DFT results

r²SCAN+rVV10 predicts that the (31-40)-plane 180° domain wall of wz-CuI (an IDB* with a kink every 3½ cells, whose step moves those kinks) (remark: not checked against measurements; a lower form on the path isn't counted) has a domain wall energy per unit area of 13 mJ/m², a domain-wall sideways-motion barrier per unit area (entire wall advancing one step) of 38.0 mJ/m² and an activationless field for motion of the whole domain wall at 0 K of 42 MV/cm.
PBEsol on r²SCAN+rVV10 geometries predicts that the 180° domain wall on (21-30) in wurtzite Al0.250Ga0.750N (an IDB* with a kink every 2½ cells, whose step moves those kinks, one random arrangement of 216 sites) (remark: not checked against measurements) has a domain wall energy per unit area of 350 mJ/m².
LDA on r²SCAN+rVV10 geometries gives the 180° ferroelectric domain wall parallel to (010) in the polar orthorhombic (Pca2_1) phase of HfO2 (with the tetragonal pattern reversed and the polar layers shifted by half a cell) (remark: not checked against measurements; the cell's two walls differ; a lower form on the path isn't counted) a domain wall energy per unit area of 356.8 mJ/m² and an Em of the whole wall for one step, with O retained in its cation tetrahedron of 364.3 mJ/m².
r²SCAN+rVV10 gives the (11-20)-plane 180° domain wall of wz-Al0.917Sc0.042B0.042N (the armchair inversion boundary, one random arrangement of 240 sites) (remark: not checked against measurements) a domain wall energy per unit area of 283 mJ/m² and an average Peierls-type barrier for one-step motion of a flat domain wall of 276 mJ/m².